DFT results

Q: What does PBE+D4 give for a sheet of Ga6Te3Se2S (remark: doubtful: it includes the strain energy of another functional's geometry)?
A: The E_mix (reference: Ga₂TeSe and Ga₂TeS sheets of the same type) is -0.135 meV/atom.

Q: What does LDA give for a two-dimensional (2D) nanosheet of W₃S₅Te [Cm, monoclinic] (1-layer) (remark: doubtful)?
A: The electron affinity χ is 3.58 eV.

Q: What does AM05 give for Co₂NiSi₆ [P3̄m1, trigonal]?
A: The mean density of states in a window of roughly ±0.4 eV centred on EF is 0.228 states/eV per atom.

Task: estimate the HSE06+D3(BJ) result for neutral V_As (site 1 of 2) in Al₄PAs₂Sb [P3m1, trigonal] (supercell of 32 atoms).
Answer: theoretical energy of the lowest unoccupied state relative to the highest occupied state 0.000 eV